{"compound": "RuPt", "space_group": "P4/mmm", "system": "+6.75% shear strain between [100] and [001]", "method": "PET-OMAD-S (machine-learned potential)", "lowest optical phonon at the zone centre (negative if imaginary) [cm⁻¹]": 130.0}
{"compound": "hexagonal NbS", "space_group": "No. 187", "method": "WC", "density of states within about 0.4 eV of the Fermi level [states/eV per atom]": 0.620}
{"compound": "orthorhombic Au8Mn3Ti", "space_group": "No. 71", "method": "DFT (PBEsol)", "remark": "doubtful: it relaxed to a cell whose proportions differ from the given one's by over 8%", "bulk modulus [GPa]": 157}
{"compound": "tetragonal Zr6CB5", "space_group": "No. 123", "system": "on the lattice of Zr6CN5", "method": "HSE06 hybrid DFT", "computed band gap [eV]": 0.00}
{"compound": "trigonal MnSeF", "space_group": "No. 156", "system": "+1.5% shear strain between [11-20] and [1-100]", "method": "MS-PBEl", "density of states within about 0.2 eV of the Fermi level [states/eV per atom]": 0.323, "mean Fermi velocity [10⁵ m/s]": 3.195, "spin polarisation near the Fermi level [%]": 100, "largest spin moment on one atom [μB]": 4.112}
{"compound": "tetragonal Au2VTi5", "space_group": "No. 115", "method": "r2SCAN meta-GGA", "density of states within about 0.2 eV of the Fermi level [states/eV per atom]": 0.765}
{"compound": "ZnO", "space_group": "R3m", "system": "+4.5% uniaxial strain along [0001]", "method": "r2SCAN meta-GGA", "lattice constant a [Å]": 3.191, "lattice constant c [Å]": 24.64, "density [g/cm³]": 5.598, "mean distance to the nearest neighbour [Å]": 1.986, "shortest distance from Zn to its first shell of neighbours [Å]": 1.985, "longest distance from Zn to its first shell of neighbours [Å]": 1.997, "measured": "unstrained ZnO (wurtzite, P63mc): density = 5.7 g/cm³ (300 K)"}
{"compound": "monoclinic SO3", "space_group": "No. 14", "system": "+3% shear strain between [001] and [010]", "method": "HSE06+D3(BJ)", "lowest optical phonon at the zone centre (negative if imaginary) [cm⁻¹]": 40.37}